First-principles data

rev-vdW-DF2 predicts that the band of the twist of CH2 bonded to C and N (mixed with the rock of CH3 bonded to C; wag of CH2 bonded to C and N; 6 modes per cell) at the reacting site after the step Si-H* + Hf(NEt2)4 → Si-Hf(NEt2)3* + HNEt2 on (2×1)-reconstructed Si(100) surface with each dimer atom capped by a single H (cell area 1.2 nm²) (remark: the product may have lower forms) has a harmonic vibrational frequency (intensity-weighted average) of 1276 cm⁻¹.
RPBE at r2SCAN's lattice predicts that a pair made of substitutional Mg and substitutional B in diamond (C) (charge 0, Cs but nearly C3v symmetry, local vibrational mode: the 2nd highest of 2) has a wave number within the harmonic approximation of 1367 cm⁻¹.
PBEsol predicts that the band of the C-C stretch of CH3 bonded to C (mixed with the rock of CH3 bonded to C; the higher in wavenumber of 2 such; 3 modes per cell) at the reacting site after the step Si-H* + Hf(NEtMe)4 → Si-Hf(NEtMe)3* + HNEtMe on H:Si₀.₅Ge₀.₅(100)-2×1 with both atoms of every dimer singly H-terminated (cell area 1.2 nm²) (remark: one random arrangement of the alloy; the product may have lower forms) has a harmonic vibrational frequency (intensity-weighted average) of 1045 cm⁻¹.
r2SCAN+rVV10 predicts that the band of the N-H stretch of hydrogen-bonded NH bonded to two Si (one mode per cell) at the reacting site after the step O-H* + HfCl4 → O-HfCl3* + HCl on (0001) surface of β-Si₃N₄ bearing 6.0 OH and 6.0 NH per square nanometer (cell area 1.5 nm²) (remark: such values missed their lab check in r2SCAN+rVV10; the product may have lower forms) has a wave number (harmonic) of 3494 cm⁻¹ and an ω_harm (D in place of H) of 2553 cm⁻¹.
PBEsol gives the band of the rock of CH3 bonded to C (mixed with the C-C stretch of CH3 bonded to C; the 4th highest in wavenumber of 5 such; 2 modes per cell) at the reacting site after the step O-HfCl3* + tBuOH → O-HfCl2(OtBu)* + HCl (earlier: HfCl4 binds at O-H and loses Cl as HCl) on hydroxylated α-cristobalite SiO₂(101) (single silanols, 4.9 OH/nm²) (cell area 1.6 nm²) (remark: such values missed their lab check in r2SCAN+rVV10; the product may have lower forms) a harmonic vibrational frequency (intensity-weighted average) of 889 cm⁻¹.
HSE06 at r2SCAN's lattice gives a pair made of a N dopant on an O site and an Al dopant on a Zr site in monoclinic O₂Zr (space group P2₁/c, #14) (charge +2, at a 3-fold site of O, C1 symmetry, local vibrational mode: the only one) (remark: its lab check passed, but had no case like this) a wave number within the harmonic approximation of 1040 cm⁻¹.
PBEsol at r2SCAN's lattice gives F on Te's site in zinc-blende CdTe (space group F-43m) (charge -1, C2v symmetry, local vibrational mode: the 2nd highest of 2) (remark: may lie within the host's longitudinal optical band) a harmonic wavenumber for a supercell of 64 lattice sites with single-k-point sampling of 158 cm⁻¹.
r2SCAN predicts that a pair made of the H interstitial and a Li dopant on a Zn site in sphalerite SeZn (charge 0, C3v symmetry, local vibrational mode: the 2nd highest of 3, 2-fold degenerate) (remark: the cell may be too small) has a wave number within the harmonic approximation of 464 cm⁻¹, a harmonic wavenumber for a supercell of 64 lattice sites with single-k-point sampling of 468 cm⁻¹, a harmonic vibrational frequency of the deuterated defect (H → D) of 459 cm⁻¹ and a harmonic mode frequency ω (defect Li as ⁶Li instead of ⁷Li) of 496 cm⁻¹.
rev-vdW-DF2 gives the band of the bend of SiH bonded to three C (8 modes per cell) at the reacting site after the step Si-H* + Hf(NMe2)4 → Si-Hf(NMe2)3* + HNMe2 on 4H-SiC(0001) with 1 ML of H atop the surface Si atoms (cell area 1.0 nm²) (remark: the product may have lower forms; less sure, as it couples to atoms that were held) a harmonic vibrational frequency (intensity-weighted average) of 753 cm⁻¹.
PBEsol gives the band of the Hf-Cl stretch of Cl bonded to Hf (one mode per cell) at the reacting site after the step HfCl4 → HfCl3* + Cl* on clean InP(110) slab (cell area 1.5 nm²) (remark: the product may have lower forms) a wave number (harmonic) of 405 cm⁻¹.
rev-vdW-DF2 gives the band of the antisymmetric Hf-O stretch of O bonded to three Hf and Mo (mixed with the Hf-O stretch of O bonded to Hf and Mo; Mo-O stretch of O bonded to three Hf and Mo; one mode per cell) at the reacting site after the step O-H* + MoO2Cl2 → O-MoO2Cl* + HCl on hydroxylated m-HfO₂(1̄11) (2.3 terminal OH and 2.3 μ-OH per nm²) (cell area 1.3 nm²) (remark: such values missed their lab check in r2SCAN+rVV10; the product may have lower forms; less sure, as it couples to atoms that were held) a wave number (harmonic) of 524 cm⁻¹.
PBEsol predicts that the band of the twist of CH2 bonded to two C (mixed with the wag of CH2 bonded to two C; C-C stretch of CH2 bonded to two C; the higher in wavenumber of 2 such; 2 modes per cell) at the reacting site after the step Ru(chd)(CO)3 → Ru(chd)(CO)2* + CO (chd = 1,3-cyclohexadiene) on hydroxylated α-Al₂O₃(0001) with a bridging OH density of 15.3 nm⁻² (cell area 1.4 nm²) (remark: such values missed their lab check in r2SCAN+rVV10; the product may have lower forms) has a harmonic vibrational frequency (intensity-weighted average) of 1231 cm⁻¹.
r2SCAN gives a pair made of a N dopant on an O site and a F dopant on an O site in wurtzite OZn (charge +1, Cs symmetry, local vibrational mode: the only one) (remark: its lab check passed, but had no case like this) a wave number within the harmonic approximation of 635 cm⁻¹ and a ν̃_harm (¹⁴N → ¹⁵N at the defect's N) of 617 cm⁻¹.
PBEsol at r2SCAN's lattice predicts that C on O's site next to N on O's site in β-Ga2O3 (space group C2/m) (charge +1, at a 3-fold site of O, C1 symmetry, local vibrational mode: the highest of 2, mainly a stretch of N-C) (remark: its lab check passed, but had no case like this) has a wave number within the harmonic approximation of 1464 cm⁻¹.
RPBE at r2SCAN's lattice predicts that a pair made of the H interstitial and an O vacancy in wurtzite BeO (space group P6₃mc, #186) (charge -3, C1 symmetry, local vibrational mode: the 3rd highest of 3, a bend or wag of H across its bonds to Be and Be) has a harmonic wavenumber for a supercell of 104 lattice sites with single-k-point sampling of 1174 cm⁻¹.
PBEsol predicts that the band of the bend of CH bonded to two C, Pt and Ru (mixed with the C-C stretch of CH bonded to two C, Pt and Ru; the 5th highest in wavenumber of 8 such; 2 modes per cell) at the reacting site after the step Pt(MeCp)Me3 → C9H15Pt* + H* (Pt(MeCp)Me3 dissociates at a C-H bond of the ring's methyl) on adsorbate-free Ru(0001) (cell area 1.0 nm²) (remark: such values missed their lab check in r2SCAN+rVV10; the product may have lower forms) has a harmonic vibrational frequency (intensity-weighted average) of 983 cm⁻¹.
HSE06 at r2SCAN's lattice gives a pair made of a Ge dopant on an Y site and an Al dopant on an Y site in cubic O₃Y₂ (space group Ia3̄, #206) (charge -1, C1 symmetry, local vibrational mode: the 2nd highest of 3 found about its light atoms, mainly a stretch of O-Al) (remark: its lab check passed, but had no case like this) a wave number within the harmonic approximation of 656 cm⁻¹.
PBEsol gives the band of the O-H stretch of weakly hydrogen-bonded OH bonded to Ga and In (one mode per cell) at the reacting site after the step O-H* + Si(OEt)4 → O-Si(OEt)3* + EtOH on a-InGaZnO₄ (6.9 OH/nm²) (cell area 1.2 nm²) (remark: such values missed their lab check in r2SCAN+rVV10; one small patch, and a learned potential made the glass; the product may have lower forms) a wave number (harmonic) of 3619 cm⁻¹.
rev-vdW-DF2 gives the band of the skeletal bend at CH bonded to two C and Co (mixed with the antisymmetric Co-C stretch of CH bonded to two C and Co; 2 modes per cell) at the reacting site after the step CoCp(CO)2 → Co(C5H5)(CO)* + CO* on bare Mo(110) (1.1 nm² cell) (remark: such values missed their lab check in r2SCAN+rVV10; the product may have lower forms) a harmonic vibrational frequency (intensity-weighted average) of 567 cm⁻¹.
r2SCAN+rVV10 gives the band of the antisymmetric C-H stretch of CH3 bonded to Si (6 modes per cell) at the reacting site after the step SiMe3(NMe2) → SiMe3* + NMe2* on W(110) with a (2×1) half-layer of O in threefold hollows (cell area 1.1 nm²) (remark: such values missed their lab check in r2SCAN+rVV10; the product may have lower forms) a harmonic vibrational frequency (intensity-weighted average) of 3087 cm⁻¹, a ν_anh (Morse estimate) of 2960 cm⁻¹ and an ω_harm (D in place of H) of 2282 cm⁻¹.
rev-vdW-DF2 gives the band of the symmetric Ir-C stretch of C bonded to three Ir and O (mixed with the skeletal bend at Ir bonded to C and 9 Ir; skeletal bend at Ir bonded to C, Co and 9 Ir; one mode per cell) at the reacting site after the step CoCp(CO)2 → Co(C5H5)(CO)* + CO* on bare Ir(111) (1.0 nm² cell) (remark: such values missed their lab check in r2SCAN+rVV10; the product may have lower forms) a wave number (harmonic) of 393 cm⁻¹.
rev-vdW-DF2 gives the band of the antisymmetric La-O stretch of O bonded to three La and Si (mixed with the skeletal bend at Si bonded to three C and O; skeletal bend at La bonded to six O; one mode per cell) at the reacting site after the step O-H* + SiMe3(NMe2) → O-SiMe3* + HNMe2 on hydroxylated h-La₂O₃(0001) slab carrying 10.0 OH groups per nm² (cell area 1.2 nm²) (remark: such values missed their lab check in r2SCAN+rVV10; one of several forms of this termination; the product may have lower forms; less sure, as it couples to atoms that were held) a wave number (harmonic) of 307 cm⁻¹.
r2SCAN predicts that a pair made of the H interstitial and a Sb vacancy in zinc-blende GaSb (charge +2, C3v symmetry, local vibrational mode: the 2nd highest of 2, a bend or wag of H across its bond to Ga, 2-fold degenerate) has a wave number within the harmonic approximation of 492 cm⁻¹, a harmonic wavenumber for a supercell of 64 lattice sites with single-k-point sampling of 485 cm⁻¹ and a harmonic vibrational frequency of the deuterated defect (H → D) of 352 cm⁻¹.
RPBE at r2SCAN's lattice gives W on Hf's site next to interstitial H in HfZrO4 (space group Pc) (polar orthorhombic phase, Hf and Zr in alternate (001) planes, charge 0, C1 symmetry, local vibrational mode: the 3rd highest of 3) a wave number within the harmonic approximation of 1165 cm⁻¹.
r2SCAN gives a pair made of a F dopant on a N site and a Be dopant on a Ga site in wurtzite GaN (charge +1, Cs symmetry, local vibrational mode: the 3rd highest of 5, in a phonon gap) (remark: its lab check passed, but had no case like this) a wave number within the harmonic approximation of 466 cm⁻¹.
PBEsol predicts that the band of the Mo-F stretch of F bonded to Al and Mo (the 3rd highest in wavenumber of 3 such; one mode per cell) at the reacting site after the step MoF6 → MoF5* + F* on adsorbate-free Al(111) (cell area 1.1 nm²) (remark: such values missed their lab check in r2SCAN+rVV10; the product may have lower forms) has a wave number (harmonic) of 305 cm⁻¹.
RPBE at r2SCAN's lattice gives a pair made of the H interstitial and the H interstitial in B3 AlAs (charge 0, nearly D2d symmetry, local vibrational mode: the 2nd highest of 3, mainly a rattling of the whole H2 molecule, 2-fold degenerate) a harmonic wavenumber for a supercell of 64 lattice sites with single-k-point sampling of 702 cm⁻¹.
PBEsol gives a pair made of a Nb dopant on a Mo site and a N dopant on a S site in 2H-MoS₂ (space group P6₃/mmc, #194) (2H polytype, at the measured lattice, charge -1, Cs symmetry, local vibrational mode: the highest of 4) a wave number within the harmonic approximation of 587 cm⁻¹.